Ag1 Cu6(001) surface in C2/m, 17.2 Å film by r²SCAN → work function 4.3 eV
tetragonal tungsten disilicide(110) surface in I4/mmm, 11.3 Å film by LDA → work function 4.4 eV [measured: WSi2 (I4/mmm): work function = 4.7 eV (300 K)]
F6 Nb1 Zr1 in Fm-3m, Zr-site Ta, 1 in 4 by PBE (remark: doubtful) → density of states within about 0.4 eV of the Fermi level 0.823 states/eV per atom
ordered PbSe0.6Te0.4(100) surface in C2/m, 19.1 Å film by PBEsol → electron affinity 4.1 eV
Mo1 S4 Ta1 in Pm, 2D sheet, 2 layers by SCAN → work function 6.2 eV
As1 Si1 Ta1(100) surface in P4/nmm, 7.0 Å film by PET-OMAD-S (machine-learned potential) → surface energy 2.1 J/m²
Mn2 Se4 Zn1 in I4_1/amd, Zn-site Mg, 1 in 4 by MACE-MPA-0 (machine-learned potential) → substitution energy -0.9 eV
ordered Sn0.25Ge0.375Si0.375 in P3m1, Ge-site In (site 3 of 3), 1 in 12 by LDA (remark: doubtful: it includes the strain energy of another functional's geometry) → substitution energy 0.7 eV
Sn1 Te4 Ti1 in P2/m, neutral Ti antisite on the Sn site, 24-atom cell, from the pure elements by PBE+D3(BJ) → formation energy -1.4 eV
Na4 O8 S1 Se1 in F222 by r²SCAN → mean electronic relative permittivity 2.288, long-wavelength refractive index (mean over directions) 1.513
ordered Ba0.5Sr0.5HfO3(100) surface in I-42m, 8.7 Å film by PBEsol → electron affinity 2.3 eV
As2 B6 N3 P1 in P31m by GFN1-xTB (tight binding) → hole mass (harmonic mean over directions) 0.314 m_e, shear modulus (Hill average) 139.6 GPa, Young's modulus (Hill average) 345.2 GPa, highest zone-centre vibration of the computed cell 937.6 cm⁻¹, energy of mixing from B2NP and B2NAs in the P3m1 structure 11.23 meV/atom
Cd1 Mn1 Te2 in P3m1 by r²SCAN (remark: not the ground state) → mean electron effective mass 1.00 electron masses
Hf3ZrO8 in P-4m2, neutral Hf vacancy (site 2 of 2), 48-atom cell by PBEsol → net spin moment of the cell 4 μB, largest spin moment on one atom 0.574 μB
ordered AgBr0.25Cl0.75 in Pm-3m by PBEsol → volume 21 Å³ per atom
Ga2NP in Pmn21, (100) surface, 3.5 Å film by PBEsol → electron affinity 3.1 eV